DFT results

Task: estimate the detailed balance with unit sticking on rev-vdW-DF2 result for cymene adsorbed on Ru(0001) (cymene: p-cymene) (remark: this method missed its lab check on binding energies).
Answer: common logarithm of the desorption rate coefficient k_des in s⁻¹ at 200 °C -10.2, common logarithm of the desorption rate coefficient k_des in s⁻¹ at 300 °C -5.0 and common logarithm of the desorption rate coefficient k_des in s⁻¹ at 400 °C -1.4

Task: estimate the detailed balance with unit sticking on r²SCAN+rVV10//rev-vdW-DF2 result for adsorbed H2O on Pt(111) (remark: the same calculation in rev-vdW-DF2 missed its lab check on binding energies).
Answer: common logarithm of the desorption rate coefficient k_des in s⁻¹ at 200 °C 9.5, common logarithm of the desorption rate coefficient k_des in s⁻¹ at 300 °C 10.3 and common logarithm of the desorption rate coefficient k_des in s⁻¹ at 400 °C 10.8

Task: estimate the detailed balance with unit sticking on rev-vdW-DF2 result for TaF3 adsorbed on Si-terminated TaSi2(10-12) (remark: this method missed its lab check on binding energies; some starts fell apart, so it may be short-lived).
Answer: common logarithm of the desorption rate coefficient k_des in s⁻¹ at 200 °C -14.8, common logarithm of the desorption rate coefficient k_des in s⁻¹ at 300 °C -9.3 and common logarithm of the desorption rate coefficient k_des in s⁻¹ at 400 °C -5.4

Q: What does detailed balance with unit sticking on r²SCAN+rVV10//rev-vdW-DF2 give for adsorbed SiF(CH3)3 on Mo(110) (remark: the same calculation in rev-vdW-DF2 missed its lab check on binding energies)?
A: The common logarithm of the desorption rate coefficient k_des in s⁻¹ at 200 °C is 9.0, the common logarithm of the desorption rate coefficient k_des in s⁻¹ at 300 °C is 10.1 and the common logarithm of the desorption rate coefficient k_des in s⁻¹ at 400 °C is 10.8.

Q: What does detailed balance with unit sticking on r²SCAN+rVV10//rev-vdW-DF2 give for Ti(N(CH3)2)4 adsorbed on Si-terminated TiSi(210) (axes b < c < a) (remark: the same calculation in rev-vdW-DF2 missed its lab check on binding energies; some starts fell apart, so it may be short-lived)?
A: The common logarithm of the desorption rate coefficient k_des in s⁻¹ at 200 °C is 1.1, the common logarithm of the desorption rate coefficient k_des in s⁻¹ at 300 °C is 4.7 and the common logarithm of the desorption rate coefficient k_des in s⁻¹ at 400 °C is 7.2.

Task: estimate the detailed balance with unit sticking on r²SCAN+rVV10//rev-vdW-DF2 result for cod adsorbed on Rh(111) (cod: 1,5-cyclooctadiene) (remark: the same calculation in rev-vdW-DF2 missed its lab check on binding energies; the slab's lower magnetic state isn't used).
Answer: common logarithm of the desorption rate coefficient k_des in s⁻¹ at 200 °C -9.0, common logarithm of the desorption rate coefficient k_des in s⁻¹ at 300 °C -4.1 and common logarithm of the desorption rate coefficient k_des in s⁻¹ at 400 °C -0.8

Q: What does detailed balance with unit sticking on rev-vdW-DF2 give for C2H4 adsorbed on the Si/Ti-terminated Ti5Si3(0001) surface (remark: this method missed its lab check on binding energies; the program warned about an electronic state)?
A: The common logarithm of the desorption rate coefficient k_des in s⁻¹ at 200 °C is -3.6, the common logarithm of the desorption rate coefficient k_des in s⁻¹ at 300 °C is 0.0 and the common logarithm of the desorption rate coefficient k_des in s⁻¹ at 400 °C is 2.5.

Task: estimate the detailed balance with unit sticking on rev-vdW-DF2 result for Mo(C6H6)2* on the Si-terminated hexagonal MoSi2(10-11) surface (remark: this method missed its lab check on binding energies).
Answer: common logarithm of the desorption rate coefficient k_des in s⁻¹ at 200 °C 4.3, common logarithm of the desorption rate coefficient k_des in s⁻¹ at 300 °C 6.3 and common logarithm of the desorption rate coefficient k_des in s⁻¹ at 400 °C 7.7

Q: What does detailed balance with unit sticking on rev-vdW-DF2 give for HiPr-amd adsorbed on Ni-terminated δ-Ni2Si(100) (axes b < a < c) (HiPr-amd: N,N'-diisopropylacetamidine) (remark: this method missed its lab check on binding energies)?
A: The common logarithm of the desorption rate coefficient k_des in s⁻¹ at 200 °C is -0.6, the common logarithm of the desorption rate coefficient k_des in s⁻¹ at 300 °C is 2.9 and the common logarithm of the desorption rate coefficient k_des in s⁻¹ at 400 °C is 5.4.

Q: What does detailed balance with unit sticking on r²SCAN+rVV10//rev-vdW-DF2 give for BH2N(C(CH3)(NCH3))(CH3) on Co(0001) (remark: the same calculation in rev-vdW-DF2 missed its lab check on binding energies)?
A: The common logarithm of the desorption rate coefficient k_des in s⁻¹ at 200 °C is -8.8, the common logarithm of the desorption rate coefficient k_des in s⁻¹ at 300 °C is -3.8 and the common logarithm of the desorption rate coefficient k_des in s⁻¹ at 400 °C is -0.3.

Task: estimate the detailed balance with unit sticking on rev-vdW-DF2 result for Al(CH3CH(CH3)O)(N(CH3)2)2 adsorbed on Al-terminated Al3Ti(110) (remark: this method missed its lab check on binding energies).
Answer: common logarithm of the desorption rate coefficient k_des in s⁻¹ at 200 °C -9.7, common logarithm of the desorption rate coefficient k_des in s⁻¹ at 300 °C -4.3 and common logarithm of the desorption rate coefficient k_des in s⁻¹ at 400 °C -0.5

Task: estimate the detailed balance with unit sticking on RPBE//rev-vdW-DF2 result for Al(N(CH3)2)Br2 adsorbed on Al-terminated Al3Ta(110) (remark: the same calculation in rev-vdW-DF2 missed its lab check on binding energies).
Answer: common logarithm of the desorption rate coefficient k_des in s⁻¹ at 200 °C 2.8, common logarithm of the desorption rate coefficient k_des in s⁻¹ at 300 °C 5.5 and common logarithm of the desorption rate coefficient k_des in s⁻¹ at 400 °C 7.4